Formula, Symmetry, System, Functional, Volume per atom [Å³/atom]
PtPd2NiGe4, Pm, -, PET-OMat-S (machine-learned potential), 16
YbPd2Pt, P4/mmm, biaxially strained by -1.6% in the (001) plane, r2SCAN+D3(BJ)-ATM, 17